{"formula": "SrCa2AlO", "sg": "P4/mmm", "xc": "r2SCAN", "free-carrier plasma energy without interband screening [eV]": 3.12, "lowest principal unscreened plasma frequency [eV]": 1.86, "lowest plasmon energy [eV]": 8.32, "solar absorptance α_s (opaque) [%]": 60, "daylight transmittance of a 10 nm film [%]": 40, "width of the energy range where the principal components of Re ε differ in sign [eV]": 0.57}
{"formula": "Rh5Pt4Zn", "sg": "Pmmm", "xc": "r2SCAN", "free-carrier plasma energy without interband screening [eV]": 5.11, "lowest principal unscreened plasma frequency [eV]": 4.16, "−ε_1/ε_2 at 633 nm": 1.0, "solar absorptance α_s (opaque) [%]": 20, "daylight transmittance of a 10 nm film [%]": 14, "width of the energy range where the principal components of Re ε differ in sign [eV]": 0.00}
{"formula": "Nb3GaBa4O12", "sg": "Im-3m", "xc": "r2SCAN", "free-carrier plasma energy without interband screening [eV]": 1.92, "lowest plasmon energy [eV]": 0.62, "optical transparency window width ΔE above the plasmon [eV]": 0.07, "solar absorptance α_s (opaque) [%]": 80, "daylight transmittance of a 10 nm film [%]": 96, "mean interband ε″ (800–2500 nm)": 4.6}
{"formula": "Ti8Ge2C3N3", "sg": "P-3m1", "xc": "r2SCAN", "free-carrier plasma energy without interband screening [eV]": 3.20, "lowest principal unscreened plasma frequency [eV]": 1.95, "lowest plasmon energy [eV]": 16.13, "−ε_1/ε_2 at 633 nm": 0.24, "solar absorptance α_s (opaque) [%]": 41, "daylight transmittance of a 10 nm film [%]": 25}
{"formula": "InPd2RhSc4", "sg": "R-3m", "xc": "r2SCAN", "free-carrier plasma energy without interband screening [eV]": 3.75, "lowest principal unscreened plasma frequency [eV]": 3.56, "lowest plasmon energy [eV]": 12.35, "−ε_1/ε_2 at 633 nm": 0.20, "solar absorptance α_s (opaque) [%]": 41, "daylight transmittance of a 10 nm film [%]": 45}
{"formula": "GaRuLa", "sg": "Pnma", "xc": "r2SCAN", "free-carrier plasma energy without interband screening [eV]": 3.56, "lowest principal unscreened plasma frequency [eV]": 2.86, "lowest plasmon energy [eV]": 13.67, "−ε_1/ε_2 at 633 nm": 0.15, "solar absorptance α_s (opaque) [%]": 38, "daylight transmittance of a 10 nm film [%]": 20}
{"formula": "hcp Na", "xc": "r2SCAN", "free-carrier plasma energy without interband screening [eV]": 6.10, "lowest plasmon energy [eV]": 5.98, "−ε_1/ε_2 at 633 nm": 15, "solar absorptance α_s (opaque) [%]": 4, "daylight transmittance of a 10 nm film [%]": 81, "width of the energy range where the principal components of Re ε differ in sign [eV]": 0.00, "expt.": "Na (bcc, Im-3m): plasma energy = 5.71 eV (optical)"}
{"formula": "LaRh4In", "sg": "F-43m", "xc": "r2SCAN", "free-carrier plasma energy without interband screening [eV]": 3.73, "lowest plasmon energy [eV]": 10.64, "−ε_1/ε_2 at 633 nm": 0.29, "solar absorptance α_s (opaque) [%]": 35, "daylight transmittance of a 10 nm film [%]": 18, "mean interband ε″ (800–2500 nm)": 53}
{"formula": "Zn3Mg5", "sg": "I4/mcm", "xc": "r2SCAN", "free-carrier plasma energy without interband screening [eV]": 5.91, "lowest plasmon energy [eV]": 11.49, "−ε_1/ε_2 at 633 nm": 2.1, "solar absorptance α_s (opaque) [%]": 13, "daylight transmittance of a 10 nm film [%]": 19, "width of the energy range where the principal components of Re ε differ in sign [eV]": 0.00}
{"formula": "MoW2Ta", "sg": "F-43m", "xc": "r2SCAN", "free-carrier plasma energy without interband screening [eV]": 7.07, "lowest plasmon energy [eV]": 15.36, "−ε_1/ε_2 at 633 nm": 0.17, "solar absorptance α_s (opaque) [%]": 36, "daylight transmittance of a 10 nm film [%]": 21, "mean interband ε″ (800–2500 nm)": 35}
{"formula": "Zn3Cu3Ir2", "sg": "Pmmm", "xc": "r2SCAN", "free-carrier plasma energy without interband screening [eV]": 5.80, "lowest principal unscreened plasma frequency [eV]": 4.21, "lowest plasmon energy [eV]": 14.68, "−ε_1/ε_2 at 633 nm": 0.03, "solar absorptance α_s (opaque) [%]": 39, "daylight transmittance of a 10 nm film [%]": 27}
{"formula": "AgRb2Cl2F2", "sg": "I4/mmm", "xc": "r2SCAN", "free-carrier plasma energy without interband screening [eV]": 1.60, "lowest principal unscreened plasma frequency [eV]": 0.28, "lowest plasmon energy [eV]": 1.49, "interband transition threshold [eV]": 0.38, "optical transparency window width ΔE above the plasmon [eV]": 6.68, "solar absorptance α_s (opaque) [%]": 81}